free-standing (0001) film of 4 cation layers cut from layered hexagonal (P63/mmc) AlN, indices defined for lattice constants 3.3, 3.3, 4.1 Å, nothing adsorbed; r2SCAN+rVV10 (remark: the same calculation in HSE06 missed its lab check; the k-mesh can miss a band edge); mean bulk-based ionization potential (IP) of the top and bottom surfaces 5.01 eV
H2S adsorbed on Si(111)-(1×1)-H with monolayer H termination of the top Si atoms, not dissociated, surface concentration 0.87E14 cm-2; r2SCAN+rVV10 (remark: not checked against measurements); adsorption energy (negative if bound) -0.12 eV